DFT results

H-saturated Si(100)-2×1 (two H per dimer, one on each Si), gain peak (mostly the symmetric stretch of H bonded to Ru and Si) in the infrared difference spectrum (after less before, reacting groups only, field normal to the surface, 20 cm-1 line width) of the step Si-H* + Ru(EtCp)(dmpd) → Si-Ru(EtCp)* + Hdmpd (dmpd = 2,4-dimethylpentadienyl), 1.2 nm² cell by r2SCAN+rVV10 (remark: not checked against measurements; the product may have lower forms) → IR intensity gained per cell (single-line equivalent at equal height) 8.9 km/mol